Simulation summary

With r²SCAN+rVV10, we obtain for EtSH adsorbed on bare amorphous HfO2 (adsorbed as the whole molecule, 0.84 per square nanometre) (remark: one small patch, and a learned potential made the glass; at best metastable, as a reacted form is lower in r2SCAN+rVV10) a shortest bond from adsorbate S to surface Hf of 2.67 angstrom, a shortest hydrogen bond donated by the adsorbate's S-H group, H···O distance of 1.79 angstrom and a largest change in S-H bond length on adsorption of 0.049 angstrom.